DFT results

At the PBE level, Mo1 O9 Ru1 W1 (#99) ((110) biaxial strain, ε = +2%) (remark: doubtful) shows a density of states within about 0.4 eV of the Fermi level of 0.312 states/eV per atom.
According to LDA, Pt4 S3 Se3 Te2 (#6) has a density of states within about 0.4 eV of the Fermi level of 0.253 states/eV per atom.